- monoclinic hafnium dioxide, vacancy–Sn complex (V_O–Sn_Hf), charge +1, spin 1/2, on the O site with 3 Hf at a mean 2.08 Å, about C1 symmetry, nucleus: O with 4 Hf at 2.10 to 2.34 Å, 4.15 Å from the atom with the most spin: HSE06 (remark: this charge is never the stable one) PAW-sphere p spin population of the atom 0.010 electrons
- quartz (silicon(IV) oxide) (space group P3_221), substitutional Au on the Si site (Au_Si), charge +1, spin 1, about C1 symmetry, nucleus: O with 1 Si at 1.65 Å and 1 Au at 1.87 Å, 1.87 Å from the atom with the most spin, the lower in isotropic coupling's size of 2 such: HSE06 PAW-sphere p spin population of the atom 0.283 electrons
- InGaZnO4 (space group P2/m), F on O's site next to N on O's site, Ga and Zn ordered in rows, charge +1, spin 1/2, on the O site with 2 Ga and 2 Zn at a mean 2.03 Å and the O site with 3 In and 1 Zn at a mean 2.12 Å, about Cs symmetry, nucleus: N with 2 Ga at 1.92 Å and 1 Zn at 1.95 Å, part of the defect and with the most spin: HSE06 PAW-sphere p spin population of the atom 0.556 electrons
- β-trisilicon tetranitride, H–vacancy complex (H_i–V_N), charge -3, spin 1/2, on the N site with 3 Si at a mean 1.74 Å, about Cs symmetry, nucleus: N with 3 Si at 1.68 to 2.06 Å, 2.06 Å from the atom with the most spin: HSE06 PAW-sphere p spin population of the atom 0.026 electrons
- HfZrO4 (hafnium zirconate) (space group Pc), substitutional Si on the Hf site (Si_Hf), polar orthorhombic phase, Hf and Zr in alternate (001) planes, charge -1, spin 1/2, about C1 symmetry, nucleus: O with 2 Zr at 2.08 to 2.13 Å and 1 Hf at 2.15 Å, 2.64 Å from the atom with the most spin: HSE06 PAW-sphere p spin population of the atom 0.019 electrons
- wurtzite ZnO (space group P63mc), Li on Zn's site next to a vacancy of Zn, charge -2, spin 1/2, about C1 symmetry, nucleus: O with 3 Zn at 1.93 to 1.94 Å and 1 Li at 1.96 Å, 2.95 Å from the atom with the most spin: HSE06 PAW-sphere p spin population of the atom 0.023 electrons
- sinoite (disilicon dinitride oxide), H–P complex (H_i–P_Si), charge -1, spin 1/2, about C1 symmetry, nucleus: O with 1 P at 1.63 Å and 1 Si at 1.64 Å, 1.63 Å from the atom with the most spin: HSE06 (remark: this charge is never the stable one) PAW-sphere p spin population of the atom 0.036 electrons
- anatase TiO2 (space group I41/amd), vacancy of O next to a vacancy of Ti, charge -1, spin 1/2, about Cs symmetry, nucleus: O with 2 Ti at 1.98 Å, with the most spin: HSE06 (remark: this charge is never the stable one) PAW-sphere p spin population of the atom 0.710 electrons